{"formula": "Au4La(110) surface", "sg": "I4/mmm, no. 139", "xc": "r2SCAN", "surface formation energy [J m-2]": 0.8}
{"formula": "Nb3Zn3C", "sg": "Fd-3m", "case": "(111) surface", "xc": "r2SCAN", "surface formation energy [J m-2]": 2.2}
{"formula": "stannite-type CdCu2GeTe4(001) surface", "xc": "r2SCAN", "remark": "may be polar", "surface formation energy [J m-2]": 0.8}
{"formula": "Nb6GeSb", "sg": "Pm-3", "case": "(111) surface", "xc": "r2SCAN", "surface formation energy [J m-2]": 2.0}
{"formula": "Ba3N(11-21) surface", "sg": "P63/mcm, no. 193", "xc": "r²SCAN+rVV10", "surface formation energy [J m-2]": 0.4}
{"formula": "Aurivillius-phase strontium bismuth tantalate(511) surface", "sg": "Cmc21, no. 36", "xc": "r2SCAN", "surface formation energy [J m-2]": 1.1}
{"formula": "gasparite-(La) (lanthanum arsenate)", "case": "(001) facet", "xc": "r2SCAN", "surface formation energy [J m-2]": 0.7}
{"formula": "InCd6Li12(3-1-21) surface", "sg": "R-3, no. 148", "xc": "r2SCAN", "surface formation energy [J m-2]": 0.7}
{"formula": "Sc7BiLa8O24(02-3) surface", "sg": "P-1, no. 2", "xc": "r2SCAN", "surface formation energy [J m-2]": 1.0}
{"formula": "ordered In0.25Ga0.75N(110) surface", "sg": "P-43m, no. 215", "xc": "r2SCAN", "surface formation energy [J m-2]": 1.8}
{"formula": "Ti7SnO16", "sg": "P1", "case": "(001) surface", "xc": "r2SCAN", "surface formation energy [J m-2]": 1.1}
{"formula": "Ru2O5", "sg": "C2/c", "case": "(301) surface", "xc": "r2SCAN", "surface formation energy [J m-2]": 1.1}